Within r2SCAN+rVV10, CsDyMnS3 (No. 63) is found to have a minimum Mn–S interatomic distance of 2.35 Å, a minimum Dy–S interatomic distance of 2.75 Å and a minimum Cs–S interatomic distance of 3.51 Å.
LaCuAs (No. 194) was studied in r2SCAN, where its minimum Cu–As interatomic distance equals 2.40 Å and its minimum La–Cu interatomic distance equals 3.23 Å.
Within r2SCAN+U, Na2BaNpF8 (No. 119) is found to have a minimum Np–F interatomic distance of 2.28 Å, a minimum Na–F interatomic distance of 2.50 Å and a minimum Ba–F interatomic distance of 2.60 Å.
Within r2SCAN, Cs3Tl(SeO3)2 (P-3m1) is found to have a minimum Se–O interatomic distance of 1.70 Å, a minimum Tl–O interatomic distance of 2.80 Å and a minimum Cs–O interatomic distance of 3.12 Å.
Within r2SCAN, CaAuIn3 (No. 107) is found to have a minimum Au–In interatomic distance of 2.67 Å and a minimum Ca–Au interatomic distance of 3.31 Å.
Within r2SCAN, Zr4RuPd (No. 65) is found to have a minimum Zr–Ru interatomic distance of 2.85 Å and a minimum Zr–Pd interatomic distance of 2.86 Å.
Within r2SCAN, Sr2CdNpO6 (P21/c) is found to have a minimum Np–O interatomic distance of 2.06 Å, a minimum Cd–O interatomic distance of 2.29 Å and a minimum Sr–O interatomic distance of 2.50 Å.
Mo2NiPd8 (No. 12) was studied in r2SCAN, where its nearest-neighbour spacing d(Mo–Mo) equals 2.64 Å, its minimum Mo–Pd interatomic distance equals 2.68 Å, its nearest-neighbour spacing d(Pd–Pd) equals 2.70 Å and its minimum Ni–Pd interatomic distance equals 2.71 Å.
NaLaBe2H8 (No. 147) was studied in r2SCAN, where its minimum Be–H interatomic distance equals 1.41 Å, its minimum Na–H interatomic distance equals 2.23 Å and its minimum La–H interatomic distance equals 2.41 Å.
Within r2SCAN+U, K3ZnMn2F9 (P-3m1) is found to have a minimum Zn–F interatomic distance of 2.02 Å, a minimum Mn–F interatomic distance of 2.09 Å and a minimum K–F interatomic distance of 2.92 Å.
Within r2SCAN, Zr3Ga (No. 221) is found to have a minimum Zr–Ga interatomic distance of 3.07 Å and a nearest-neighbour spacing d(Zr–Zr) of 3.07 Å.
Ba2AcMoO6 (No. 14) was studied in r2SCAN+U, where its minimum Mo–O interatomic distance equals 1.93 Å, its minimum Ac–O interatomic distance equals 2.43 Å and its minimum Ba–O interatomic distance equals 2.69 Å.
Cs2NpI5Br (No. 107) was studied in r2SCAN+U, where its minimum Np–Br interatomic distance equals 2.75 Å, its minimum Np–I interatomic distance equals 3.00 Å and its minimum Cs–I interatomic distance equals 4.19 Å.
Within r2SCAN, Fe3Ir13 (No. 38) is found to have a minimum Fe–Ir interatomic distance of 2.67 Å and a nearest-neighbour spacing d(Ir–Ir) of 2.67 Å.
Within r2SCAN, LiCa2Al (No. 225) is found to have a minimum Ca–Al interatomic distance of 3.30 Å and a minimum Li–Ca interatomic distance of 3.30 Å.
Ti8CoAl2 (Immm) was studied in r2SCAN, where its minimum Ti–Co interatomic distance equals 2.34 Å, its minimum Ti–Al interatomic distance equals 2.79 Å and its nearest-neighbour spacing d(Ti–Ti) equals 2.80 Å.
Within r2SCAN+rVV10, C4H8I2N4Zn (No. 14) is found to have a minimum N–H interatomic distance of 1.02 Å, a minimum C–H interatomic distance of 1.09 Å, a minimum C–N interatomic distance of 1.32 Å, a minimum Zn–N interatomic distance of 2.01 Å and a minimum Zn–I interatomic distance of 2.56 Å.
Y8ZnIn3 (No. 186) was studied in r2SCAN, where its minimum Y–Zn interatomic distance equals 2.91 Å, its minimum Y–In interatomic distance equals 3.11 Å and its nearest-neighbour spacing d(Y–Y) equals 3.41 Å.
Within r2SCAN, Zr5TaSb2 (No. 140) is found to have a nearest-neighbour spacing d(Ta–Ta) of 2.83 Å, a nearest-neighbour spacing d(Zr–Zr) of 2.83 Å, a minimum Zr–Ta interatomic distance of 2.92 Å and a minimum Zr–Sb interatomic distance of 2.93 Å.
Ga2Al3 (No. 166) was studied in r2SCAN, where its nearest-neighbour spacing d(Al–Al) equals 2.82 Å and its minimum Ga–Al interatomic distance equals 2.84 Å.
LaY2SnC (P4/mmm) was studied in r2SCAN, where its minimum Y–C interatomic distance equals 2.47 Å, its minimum La–C interatomic distance equals 2.59 Å and its minimum La–Sn interatomic distance equals 3.49 Å.
Within r2SCAN, Nb2CrPt9 (No. 123) is found to have a minimum Nb–Pt interatomic distance of 2.71 Å, a nearest-neighbour spacing d(Pt–Pt) of 2.78 Å and a minimum Cr–Pt interatomic distance of 2.80 Å.
Within r2SCAN+rVV10, Ag3PdBr7 (No. 8) is found to have a minimum Pd–Br interatomic distance of 2.47 Å and a minimum Ag–Br interatomic distance of 2.61 Å.
Within r2SCAN+rVV10, SrAuBi (No. 186) is found to have a minimum Au–Bi interatomic distance of 2.80 Å and a minimum Sr–Au interatomic distance of 3.42 Å.